Computed values

| Formula | System | Theory | Remark | Si-Co bond length (min) [Å] | Largest bond length d(Si–Co) [Å] | Minimum bond distance r_min(Si–Si) [Å] | Longest Si–Si bond length [Å] | Si–O(ads) bond length [Å] |
|---|---|---|---|---|---|---|---|---|
| bare CoSi2(111), ending in a Si-Co-Si trilayer | surface Si atom (bonded to 3 Co and 3 Si, and to O of the adsorbate; 0.1 Å below the adsorbate-free surface's top heavy atom) beside reacted acetic acid (split into C2H3O (on Co and Si) and OH (on Si)), coverage 0.91 per nm² | r²SCAN+rVV10 | other products may be lower | 2.23 | 2.34 | 2.54 | 2.58 | 1.75 |